Calculated properties

When Ti impurity in cubic RuSi [Pm-3m] (rich limits set by the pure elements or spontaneous vacancies, ignoring other compounds) is calculated with r2SCAN meta-GGA (remark: this method missed its lab check), the equilibrium activation energy Q for diffusion via Si vacancies in the Ru-rich limit, measured from its lowest-energy site is 4.04 eV and the equilibrium activation energy for diffusion by the Si vacancy mechanism, relative to its most stable site (Si-rich limit) is 4.31 eV.